Simulation summary

We ran RPBE on r2SCAN+rVV10 geometries on one gallium atom on an unsupported 1T-phase ZrS2 monolayer with one sulfur vacancy on the upper side (remark: not checked against measurements) and found that its top-to-bottom penetration barrier (E_b) from the as-landed adsorbed state is 2.28 eV and its through-sheet diffusion barrier from below, starting at the landing site is 2.40 eV.
We ran HSE06+rVV10 on r2SCAN+rVV10 geometries on an Rh adatom on monolayer 1H-MoS2 (free-standing, one S vacancy in the upper face) under 4% biaxial tension (remark: not checked against measurements) and found that its top-to-bottom penetration barrier (E_b) from the as-landed adsorbed state is 2.27 eV and its through-sheet diffusion barrier from below, starting at the landing site is 0.83 eV.